Relaxed structures from a DFT study of Cd on Te's site in CdTe (F-43m)

They can include metastable forms, forms that only their symmetry keeps from distorting, and reference structures, such as a clean host or a free molecule. Many lattices were held, and may come from another functional. Learned potentials proposed many of the starting structures, and made any amorphous part.

A supercell with the defect (109 Cd and 107 Te atoms), relaxed in r2SCAN:
216
Lattice="0 0 19.6721 0 19.6724 0 -19.6724 0 0" pbc="T T T"
Cd -16.47 3.202 0.018
Cd -9.811 3.28 0.021
Cd -13.133 6.549 0.026
Cd -6.558 6.533 0.021
Cd -0.016 6.543 0.013
Cd -3.272 9.841 0.009
Cd -16.404 9.867 0.026
Cd -9.827 9.854 0.026
Cd -13.146 13.125 0.027
Cd -6.48 13.19 0.018
Cd -9.822 16.409 0.013
Cd -13.12 19.665 0.01
Cd -6.458 0.088 0.107
Cd -3.368 3.18 0.107
Cd -19.637 13.215 0.1
Cd -16.495 16.359 0.101
Cd -1.615 18.008 1.293
Te -18.182 1.48 1.544
Te -4.758 14.903 1.545
Te -11.468 1.628 1.641
Te -14.798 4.873 1.621
Te -1.649 4.883 1.631
Te -18.046 8.197 1.64
Te -4.907 8.189 1.642
Te -8.152 11.52 1.621
Te -1.637 11.499 1.638
Te -11.476 14.767 1.64
Te -14.778 18.031 1.638
Te -8.161 18.043 1.631
Te -8.123 4.844 1.679
Te -11.481 8.202 1.653
Te -14.843 11.563 1.684
Te -4.625 1.346 1.826
Te -18.327 15.047 1.82
Cd -16.439 0 3.249
Cd -6.388 3.11 3.197
Cd -0.003 3.22 3.235
Cd -3.279 13.16 3.25
Cd -16.561 13.281 3.243
Cd -6.498 16.397 3.236
Cd -13.122 3.27 3.262
Cd -16.407 6.543 3.264
Cd -9.806 6.528 3.251
Cd -3.264 6.537 3.276
Cd -6.548 9.844 3.262
Cd -0.014 9.844 3.278
Cd -13.156 9.876 3.252
Cd -9.821 13.128 3.264
Cd -13.124 16.407 3.277
Cd -9.816 19.658 3.276
Cd -0.455 16.849 3.683
Cd -2.546 18.941 3.83
Te -14.782 1.636 4.887
Te -8.164 1.636 4.892
Te -18.043 4.879 4.882
Te -11.475 4.914 4.89
Te -4.914 4.886 4.892
Te -14.757 8.191 4.888
Te -8.192 8.197 4.89
Te -1.64 8.194 4.913
Te -18.041 11.495 4.902
Te -11.47 11.478 4.888
Te -4.915 11.503 4.888
Te -14.774 14.761 4.902
Te -8.158 14.765 4.882
Te -11.473 18.034 4.912
Te -1.578 1.653 5.013
Te -1.698 14.697 5.043
Te -4.931 17.972 5.013
Te -17.975 18.091 5.042
Cd -13.128 0.009 6.529
Cd -16.381 3.293 6.548
Cd -9.82 3.277 6.515
Cd -19.666 6.537 6.528
Cd -6.555 6.541 6.515
Cd -13.103 6.565 6.529
Cd -16.389 9.842 6.521
Cd -9.845 9.825 6.529
Cd -3.287 9.849 6.529
Cd -13.121 13.11 6.521
Cd -6.572 13.103 6.548
Cd -9.815 16.387 6.527
Cd -6.566 0.023 6.58
Cd -3.302 3.287 6.58
Cd -19.653 13.076 6.609
Cd -16.354 16.374 6.609
Cd -19.584 0.082 6.689
Cd -3.362 16.306 6.689
Te -4.921 1.642 8.224
Te -11.477 1.65 8.16
Te -14.738 4.933 8.182
Te -8.202 4.924 8.172
Te -1.633 4.925 8.197
Te -18.022 8.186 8.16
Te -11.475 8.197 8.185
Te -4.929 8.198 8.16
Te -1.65 11.444 8.217
Te -14.746 11.467 8.174
Te -8.211 11.459 8.182
Te -18.022 14.744 8.224
Te -11.465 14.744 8.16
Te -14.723 18.044 8.217
Te -8.204 18.026 8.197
Te -1.635 18.029 8.195
Te -17.959 1.706 8.3
Te -4.985 14.68 8.301
Cd -9.853 0.008 9.808
Cd -13.097 3.29 9.818
Cd -6.576 3.297 9.832
Cd -16.38 6.571 9.821
Cd -9.836 6.557 9.824
Cd -3.286 6.574 9.808
Cd -19.66 9.803 9.821
Cd -13.114 9.835 9.828
Cd -6.569 9.819 9.818
Cd -16.372 13.094 9.837
Cd -9.851 13.102 9.821
Cd -13.081 16.381 9.821
Cd -0.003 16.397 9.84
Cd -3.267 19.661 9.839
Cd -16.339 0.001 9.884
Cd 0.002 3.327 9.876
Cd -3.28 13.062 9.884
Cd -6.607 16.392 9.877
Te -14.708 1.662 11.502
Te -8.227 1.655 11.455
Te -1.641 1.653 11.473
Te -11.472 4.926 11.477
Te -4.934 4.948 11.455
Te -18.014 4.961 11.499
Te -14.748 8.201 11.48
Te -8.205 8.194 11.477
Te -1.641 8.189 11.465
Te -18.016 11.442 11.459
Te -4.941 11.43 11.502
Te -11.48 11.47 11.48
Te -14.72 14.738 11.459
Te -8.24 14.735 11.499
Te -1.636 14.74 11.475
Te -18.018 18.03 11.474
Te -11.468 18.035 11.465
Te -4.932 18.034 11.472
Cd -19.659 0.014 13.093
Cd -13.066 0.013 13.125
Cd -6.588 0.012 13.082
Cd -16.369 3.306 13.115
Cd -9.842 3.289 13.128
Cd -3.291 3.309 13.082
Cd -19.658 6.603 13.13
Cd -13.11 6.564 13.122
Cd -6.568 6.563 13.128
Cd -16.383 9.833 13.135
Cd -9.843 9.831 13.122
Cd -3.292 9.789 13.126
Cd -19.661 13.083 13.084
Cd -13.111 13.105 13.135
Cd -6.585 13.09 13.115
Cd -16.361 16.383 13.084
Cd -9.883 16.38 13.13
Cd -3.293 16.38 13.094
Te -18.02 1.653 14.734
Te -4.962 1.683 14.696
Te -1.655 4.955 14.724
Te -1.625 11.438 14.725
Te -17.992 14.714 14.697
Te -4.933 14.741 14.734
Te -14.716 18.019 14.725
Te -8.234 18.049 14.723
Te -1.641 18.035 14.71
Te -11.457 1.65 14.792
Te -14.743 4.934 14.78
Te -8.204 4.925 14.772
Te -18.026 8.219 14.798
Te -11.479 8.2 14.774
Te -4.929 8.178 14.792
Te -14.754 11.475 14.782
Te -8.213 11.465 14.78
Te -11.498 14.747 14.798
Cd -16.334 0.022 16.329
Cd -3.309 0.03 16.286
Cd -19.655 3.338 16.329
Cd -3.301 13.057 16.329
Cd -19.646 16.368 16.283
Cd -6.617 16.377 16.33
Cd -9.813 0.007 16.433
Cd -13.108 3.292 16.422
Cd -6.566 3.287 16.414
Cd -3.286 6.534 16.433
Cd -16.385 6.566 16.427
Cd -9.842 6.563 16.417
Cd -13.114 9.836 16.421
Cd -6.571 9.83 16.422
Cd -19.666 9.866 16.44
Cd -16.394 13.116 16.422
Cd -9.845 13.107 16.427
Cd -13.145 16.388 16.44
Te -1.725 1.738 17.906
Te -1.574 14.677 17.908
Te -17.956 17.969 17.908
Te -5.016 18.118 17.906
Te -14.759 1.636 18.041
Te -18.037 4.91 18.043
Te -1.639 8.196 18.044
Te -4.914 11.48 18.041
Te -8.189 14.758 18.043
Te -11.475 18.032 18.044
Te -8.158 1.629 18.078
Te -11.468 4.921 18.068
Te -4.908 4.88 18.078
Te -14.761 8.214 18.071
Te -8.2 8.189 18.068
Te -18.055 11.53 18.092
Te -11.493 11.482 18.071
Te -14.81 14.776 18.092
Cd -3.25 16.451 19.258
Cd -0.058 19.644 19.257
